Calculated properties

GGA-PBE predicts that the (10$\bar{1}$0) facet of CdI2-type NiTe$_2$ (6.6 Å thick) has a surface energy of 0.35 J/m2. r²SCAN gives the (010) surface of FeB-type LaSi (Pnma) (5.9 Å film) a surface energy of 0.92 J/m2.